Simulation summary

Q: What does optB88-vdW give for CaSr3F8 [Pm-3m] (remark: doubtful: it includes the strain energy of another functional's geometry)?
A: The ΔE_mix vs. Fm-3m CaF2 and Fm-3m SrF2 is 12.18 meV atom⁻¹.